{"compound": "La5Sn2Bi", "space_group": "I4/mcm", "method": "DFT-r2SCAN", "enthalpy of formation [eV per atom]": -0.87}
{"compound": "NiRhIr4 intermetallic", "space_group": "P4/mmm, no. 123", "method": "DFT-r2SCAN", "enthalpy of formation [eV per atom]": 0.01}
{"compound": "C15H15ClO6", "space_group": "P21", "method": "r2SCAN+rVV10", "enthalpy of formation [eV per atom]": -0.36}
{"compound": "hafnium zirconium tantalum germanide HfZrTa2Ge2", "space_group": "I4mm, no. 107", "method": "DFT-r2SCAN", "enthalpy of formation [eV per atom]": -0.67}
{"compound": "SrCo3O13P3", "space_group": "P21/m, no. 11", "method": "r2SCAN+U", "enthalpy of formation [eV per atom]": -2.15}
{"compound": "barium magnesium nitride BaMg2N2", "space_group": "I4/mmm, no. 139", "method": "DFT-r2SCAN", "enthalpy of formation [eV per atom]": -0.77}
{"compound": "Bi3AsTe2", "space_group": "C2/c, no. 15", "method": "r2SCAN+rVV10", "enthalpy of formation [eV per atom]": -0.05}
{"compound": "RbAgH2Cl4", "space_group": "I222", "method": "r2SCAN+rVV10", "enthalpy of formation [eV per atom]": -1.05}
{"compound": "C12H8AgN2O4", "space_group": "P21/c, no. 14", "method": "r2SCAN+rVV10", "enthalpy of formation [eV per atom]": -0.23}
{"compound": "barium calcium tin antimonide BaCaSnSb2", "space_group": "Cmc21, no. 36", "method": "r2SCAN+rVV10", "enthalpy of formation [eV per atom]": -0.88}
{"compound": "La4NbN5", "space_group": "I4", "method": "DFT-r2SCAN", "enthalpy of formation [eV per atom]": -1.47}
{"compound": "C4H16N10O6S", "space_group": "P-1, no. 2", "method": "r2SCAN+rVV10", "enthalpy of formation [eV per atom]": -0.54}